Computed values

hexagonal La2O3, nitrogen-aluminum pair (N_O–Al_La), charge 0, spin 1/2, on the O site with 6 La at a mean 2.73 Å, about Cs symmetry, nucleus: La with 6 O at 2.36 to 2.85 Å and 1 N at 2.75 Å, 2.75 Å from the atom with the most spin, mean of 2 alike
functional: HSE06
remark: this charge is never the stable one; the isotropic part lacks core polarization
¹³⁹La isotropic hyperfine coupling constant: -16.1 MHz
anisotropic ¹³⁹La hyperfine coupling constant b (A∥ = a + 2b): -1.56 MHz